Simulation summary

At the PBE level, a neutral In-site vacancy (VIn) in InIrLi₂ (F4̄3m, cubic) (32-atom cell) shows an electronic density of states near the Fermi level (within about 0.4 eV) of 0.325 states/eV per atom. At the PBE+D3(BJ) level, a two-dimensional (2D) nanosheet of WSSe (R3m, rhombohedral) (2 layers) shows an average electron effective mass of 0.64 m0. According to PBE, CdGeSe₃ (R3m, rhombohedral) has an electronic density of states near the Fermi level (within about 0.2 eV) of 0.628 states/eV per atom. According to PBE+D3(BJ), the (001) surface of SnGeSi (C2/m) (16.0 Å film, hydrogen-capped) has a conduction band minimum below the vacuum level of 3.97 eV. According to PET-OMAD-S+D3(BJ) (machine-learned potential), ZnHgCdS₃ (Imm2, orthorhombic) has a bulk elastic modulus of 70 GPa. According to PBE, Co₃Mn₃Si₂ (R3̄m, rhombohedral) has an electronic density of states near the Fermi level (within about 0.4 eV) of 0.986 states/eV per atom, an electron spin polarization in an energy window around E_F of -5.21 % and a highest spin magnetic moment among all atomic sites of 2.768 μB. At the optB88-vdW level, PbSiGe₂ (112̄0) (P3m1, trigonal) (8.3 Å film) shows an IP of 4.41 eV. According to HSEsol, a two-dimensional (2D) nanosheet of LaOBiSeS has an IP of 5.61 eV. According to PBE, the (11-20) surface of InGa4Sb5 (R3m) (4.4 Å film) has a conduction band minimum below the vacuum level of 3.84 eV. According to PET-OMat-S (machine-learned potential), rock-salt BaS (Fm-3m) has a polycrystalline longitudinal elastic wave velocity v_l of 4.200 km/s, a transverse wave speed c_T in a polycrystalline solid of 2.404 km/s and an elastic Debye temperature θ_D of 246.3 K. At the PET-OMat-S (machine-learned potential) level, a Cd-on-Al substitution (CdAl) (6-fold site) in ordered In₀.₅Ga₀.₅AlO₃ (Cm, monoclinic) (1 in 6) shows a substitutional energy of 5.88 eV. At the PBE level, In₃P₂As (I4̄m2, tetragonal) shows a cell volume per atom of 27.5 Å³/atom. According to HSE06@PBE, a two-dimensional (2D) nanosheet of Sb₂Se₃ (Pnma, orthorhombic) (2 layers) has a theoretical minimum direct energy gap of 1.347 eV. As measured, bulk Sb2Se3 (orthorhombic, Pnma) has a smallest direct gap of 1.17 eV (298 K). At the SevenNet-0 (machine-learned potential) level, Al₂YSi₂ (112̄0) (P3̄m1, trigonal) (6.3 Å film) shows a surface energy of 0.91 J/m^2. According to PET-OMat-S (machine-learned potential), ordered Zn₀.₈₇₅Cd₀.₁₂₅S₀.₂₅Se₀.₂₅Te₀.₅ (Pm, monoclinic) has a ΔE_f of -0.56 eV per atom. At the MACE-MPA-0 (machine-learned potential) level, ordered In₀.₅Al₀.₅As₀.₂₅Sb₀.₇₅ (Amm2, orthorhombic) shows a transverse wave speed c_T in a polycrystalline solid of 2.092 km/s and an elastic Debye temperature θ_D of 221.3 K. According to PBEsol, a film with its surfaces parallel to the (100) planes of ordered W₀.₅Mo₀.₅Si₂ (about 8 Å thick ({001} on the underlying tetragonal axes), with Al for the outermost Si) has an electronic density of states near the Fermi level (within about 0.2 eV) of 0.720 states/eV per atom. At the MACE-MPA-0 (machine-learned potential) level, Si₈Ge₇C (F4̄3m, cubic) shows a Voigt–Reuss–Hill shear modulus of 36.48 GPa, a modulus of elasticity (Hill average) of 92.78 GPa, an elastic modulus C11 of 100.7 GPa, an elastic modulus C12 of 51.28 GPa, an elastic modulus C44 of 47.36 GPa and a highest Γ-point phonon frequency of the simulation cell of 396.6 cm⁻¹. According to PBEsol, an In-on-Pb substitution (InPb) (site 1 of 5) in ordered PbS₀.₆Se₀.₂Te₀.₂ (R3m, rhombohedral) (1 in 20) has a cell length a of 4.269 Å, a c-axis length of 52.05 Å, a mean distance between the dopant and its 6 nearest neighbours of 2.745 Å and a relative change in volume per atom of -0.904 %. At the PBE0@PBE level, ordered AlSe₀.₅S₀.₅ (100) (Pmn2₁, orthorhombic) (11.2 Å film) shows a theoretical minimum direct energy gap of 2.610 eV. According to revPBE, a film with its surfaces parallel to the (110) planes of ScN (about 10 Å thick, with Ti for the outermost Sc) has a work function of 3.08 eV. According to r2SCAN+D3(BJ), a two-dimensional (2D) nanosheet of H₄SnN₂F₂ (C2/m, monoclinic) (1 layer) has an average electron effective mass of 0.48 m0. At the PBEsol level, NbBiO₄ (Pmn2₁, orthorhombic) shows a mass per unit volume of 7.298 g cm⁻³, an average nearest-neighbor distance ⟨d_NN⟩ of 2.044 Å, a cell length a of 3.215 Å, a unit-cell edge length b of 11.37 Å, a c-axis length of 4.556 Å and a Nb–neighbour distance averaged over the 6 closest atoms of 2.017 Å. Experimentally, NbBiO4 (phase not stated) has a density of 7.297 g/cm³ (from XRD lattice parameters). According to HSE06@PBE, the (110) facet of hawleyite (CdS) (16.8 Å film) has a theoretical minimum direct energy gap of 2.178 eV. When bulk CdS (sphalerite, F-43m) is measured, the band gap is 2.42 eV (298 K).